Formula & Symmetry & Method & Static relative permittivity & measured \\
\hline
CaTi2O2(PO4)2 & Fdd2 & r2SCAN & 22.4 & - \\
manganese chromate & Cmcm & r²SCAN+U and HSE06 & 9.4 & - \\
HgGeS & P3m1 & r²SCAN and r²SCAN+rVV10 & 13.3 & - \\
Sc2Se2S & C2/m & r2SCAN & 22.6 & - \\
rubidium carbonate & P2_1/c & r2SCAN & 6.4 & static permittivity = 4.87 (298 K, at 5 kHz) \\
CaBiO3 & R3 & r2SCAN & 18.1 & - \\
CuTa2F12 & P-1 & r²SCAN+rVV10 and HSE06 & 5.6 & - \\
Ca5FeSi6O18 & P-1 & r²SCAN+U and HSE06 & 7.3 & - \\
AlAs3O9 & Cc & r2SCAN & 6.8 & - \\
CdCl2-type CdBr2 & R-3m & r²SCAN and r²SCAN+rVV10 & 7.4 & static permittivity = 8.6 (C19) \\
SrZn2F6 & C2/m & r2SCAN & 7.5 & - \\
CuSc5S8 & F-43m & r2SCAN & 14.6 & - \\
Ca2ZnP2 & Cmc21 & r2SCAN & 15.9 & - \\
Hg2SnSe4 & I-4 & r²SCAN and r²SCAN+rVV10 & 17.2 & - \\
Sr2P2Se6 & P21/c & r²SCAN and r²SCAN+rVV10 & 9.2 & - \\
cobalt dioxide & C2/m & r²SCAN+U+rVV10 and HSE06 & 11.7 & - \\
PuBr3-type neodymium(III) bromide & - & r²SCAN and r²SCAN+rVV10 & 8.2 & - \\
AgGa2AsSe2 & I-4m2 & r²SCAN and r²SCAN+rVV10 & 12.0 & - \\
Ca4Sb2Te & I-42d & r²SCAN and r²SCAN+rVV10 & 17.0 & - \\
Sc2O2Te & I4/mmm & r2SCAN & 54.0 & - \\
CaMoSbO6 & C2/c & r²SCAN+U and HSE06 & 15.4 & - \\
β-thulium disilicate & - & r2SCAN & 8.4 & - \\
KCrP2S7 & C2 & r²SCAN and HSE06 & 9.6 & - \\
Al4SiC4 & P63mc & r2SCAN & 14.5 & - \\
half-Heusler DyNiBi & - & r2SCAN & 22.6 & - \\
Li2B3O4F3 & P2_12_12_1 & r2SCAN & 4.1 & - \\
monoclinic Sr2CdWO6 & - & r2SCAN & 22.1 & - \\
SrGeSe2 & Pmc21 & r²SCAN and r²SCAN+rVV10 & 22.4 & - \\
Fe3Al2Si3 & P-1 & r2SCAN & 44.2 & - \\
GaTiF6 & P-1 & r²SCAN+U and HSE06 & 6.5 & - \\
Se2S & C2 & r²SCAN and r²SCAN+rVV10 & 8.9 & - \\
rubidium lithium sulfate & P2_1/c & r2SCAN & 5.8 & - \\